With PBEsol, we obtain for a neutral Se antisite on the S site (Se_S) in Ba2Cu2SSe2 [C2/m, No. 12] (28-atom cell, from the pure elements) a formation enthalpy of 0.56 eV.
With HSE06, we obtain for intermetallic TiPd2Sn [I4/mmm, No. 139] a calculated band gap of 0.00 eV.
Calculations on In at the Hg position (In_Hg) in beryllium mercury sulfide BeHgS2 [P-4m2, No. 115] (1 in 8) with PET-OMat-S (machine-learned potential) yield a substitutional energy of -0.50 eV.
Calculations on a (11-20)-oriented surface of iridium antimonide IrSb [P6_3/mmc, No. 194] (8.0 Å film) with optPBE-vdW yield a vacuum work function of 5.07 eV.
Calculations on La2PAs [R-3m, No. 166] with PBEsol yield a mean atomic volume of 27.6 Å^3/atom.
Calculations on the copper iridium sulfide CuIrS2 [P2_1/m, No. 11] with PBEsol yield a bulk modulus B_0 of 124 GPa.
Calculations on a neutral Te antisite on the Se site (Te_Se) (next to 3 Cd and 1 Hg) in Cd2HgSe2Te [Cm, No. 8] (36-atom cell) with r²SCAN+D4 yield a calculated largest E_g near the Fermi energy of 0.414 eV and a calculated E_LUMO − E_HOMO of 0.414 eV.
Calculations on a neutral vacant Pt site (Va_Pt) (next to 3 Se and 3 Te) in PtSeTe [P-3m1, No. 164] (36-atom cell, from the pure elements) with r²SCAN+SOC (remark: doubtful: it includes the strain energy of another functional's geometry) yield a formation enthalpy of 1.96 eV.
With HSE06, we obtain for a sheet of Co2Te2ClBr [Pmm2] (2 layers) a DOS near E_F (about ±0.2 eV) of 0.216 states/eV per atom and a highest spin magnetic moment among all atomic sites of 0.851 μB.
With WC, we obtain for intermetallic CaSc2Pd2 [P4/mbm, No. 127] a DOS near E_F (about ±0.4 eV) of 0.853 states/eV per atom.
With r²SCAN+rVV10, we obtain for S substituting for I in Na2TcI6 [R-3] (1 in 24) a lattice parameter a of 7.521 angstrom, a cell parameter along the c axis of 18.64 angstrom, an average distance from the impurity site to the 3 nearest atoms of 2.778 angstrom and a relative change in volume per atom of -0.992 %.
Calculations on a neutral vacant Ag site (Va_Ag) (5-fold site) in intermetallic Ba2YAg3Bi4 [P-4m2, No. 115] (30-atom cell, from the pure elements) with SevenNet-0 (machine-learned potential) (remark: doubtful: it relaxed to a cell whose proportions differ from the given one's by over 8%) yield a formation enthalpy of -0.21 eV.